Simulation summary

Q: What does HLE16 give for an atomically thin sheet of PdGeS3 (Cmc2_1, no. 36) (3-layer slab) (remark: doubtful: the cell may not be fully relaxed)?
A: The electron affinity χ is 6.4 eV.

Q: What does HSE give for a neutral Si-on-Mo antisite (site 2 of 4) in W2Mo4C5Si (P3m1) (48-atom cell)?
A: The density of states N(E) averaged over approximately E_F ± 0.4 eV is 0.252 states/eV per atom.

Q: What does HSE give for the CoNi4Cu5(110) surface (C2/m, no. 12) (10.1 Å thick film)?
A: The total magnetic moment per atom is 0.5 Bohr magnetons per atom.

Q: What does MACE-MPA-0 (machine-learned potential) give for the Ga(Au) defect in Ba2LaAu (P4mm, no. 99) (on 1 of 8 sublattice sites)?
A: The energy of substitution is 0.6 eV.

Task: estimate the rev-vdW-DF2 result for the neutral V(Pt) defect in MoPtNi4 (F-43m, no. 216) (24-atom supercell, elemental reference states) (remark: doubtful: it includes the strain energy of another functional's geometry).
Answer: formation enthalpy 2.9 eV

Task: estimate the r2SCAN-L result for MgZn2SSe2 (I-4m2, no. 119).
Answer: electron band mass 0.18 m_e

Q: What does HSE give for Mg2CuInS4 (I-42m)?
A: The computed width of the largest electronic gap close to E_F is 2.447 eV and the computed highest occupied to lowest unoccupied eigenvalue gap is 2.447 eV.

Task: estimate the PET-OMat-S (machine-learned potential) result for the CoIn2(010) surface (Fddd, no. 70) (4.7 Å thick film).
Answer: surface energy γ 0.8 J m⁻²